DFT results

## Mn2Ge in P63/mmc, +0.5% biaxial strain in the (0001) plane
HSE results
remark: doubtful
atomic volume: 16.7 A^3/atom

## RbZnLuBr6 in P312
PBEsol+D3(BJ) results
electron effective mass: 0.52 m_e

## tetragonal Mg2La4SrBaO10 in I422, no. 97
PBEsol+U results
calculated E_g^dir: 3.478 eV

## Fr4Na4TeSe3 in I4mm
GGA-PBEsol results
ΔH_f: -1.03 eV atom⁻¹